Compound, System, Functional, Remark, Result
perovskite SrTiO3 with 1 Ce for Ti in 4 formula units, "stress-free, space group P1", DD-PBE0 on r2SCAN+rVV10 geometries, not checked against measurements, calculated band gap 4.1 eV
"aluminum–cerium co-doped tetragonal Hf₀.₅Zr₀.₅O₂ (P42/nmc), on 12.5% and 6.25% of cation sites respectively, with 3.12% of O sites vacant as compensation", "unstressed, disorder represented by a single Hf₁₃Zr₁₃Al₄Ce₂O₆₂ quasirandom cell", DFT-LDA, "not checked against measurements; the tetragonal cell is distorted, and is tetragonal only on average", calculated band gap (counting any defect levels) 2.2 eV